Simulation summary

At the hybrid DFT (HSE06) level, Na in an interstitial position ($\mathrm{Na_{i}}$) in beta-silicon nitride (No. 176) (charge state +1) (remark: rough, as an atom is too loosely held to be harmonic) shows a stretching force constant between Na and N (the 6 nearest N) of 0.5 eV/Å².